Simulation summary

formula & system & method & remark & C_Q(¹⁷O) [MHz] & EFG asymmetry parameter η \\
\hline
a-InGaZnO$_4$ & O atom (bonded to 1 In, 1 Ga and 1 Zn; 2.65 Å from the defect) at an O vacancy holding two H (charge +2; as one H on metal and a hydroxyl; the missing O was bonded to 2 Ga and 1 Zn; nearest metals Ga at 2.0 Å, Zn at 2.1 Å, Ga at 2.5 Å, Ga at 3.1 Å and In at 3.4 Å) & r²SCAN & such values missed their lab check; a learned potential made the glass & 4.87 & 0.27 \\